Simulation summary

1. Ta2V3B12 in C2/m: DFT (r2SCAN) density 7.74 g/cm³, energy above competing phases 68 meV/atom, cohesive energy 6.76 eV/atom, states at Fermi level 0.32 per eV per atom